Computed values

- Co3 Fe3 Ga3 Hf1 Ti2 [No. 44]: r2SCAN volume 12.4 Å³/atom